When the reaction O-H* + HfCl4 → O-HfCl3* + HCl at a full inhibitor layer of 1,2,4-triazole (bound by triazole + OH* → C2H2N3* + H2O; 4.2 per nm²) on amorphous HfO2 film surface with an areal OH density of 6.7/nm² (10 Pa gas pressure, 1.19 nm² cell) is calculated with transition-state theory on r2SCAN+rVV10 (remark: not checked against measurements; from a constrained structure, not a true saddle; one patch of a glass that a learned potential made; with estimated vibrations), the log10 of the pre-exponential factor for the reaction from the adsorbed state in s⁻¹ at 250 °C is 13.1 and the log k (base 10, k in s⁻¹) for the surface reaction from the adsorbed state at 250 °C is -13.3.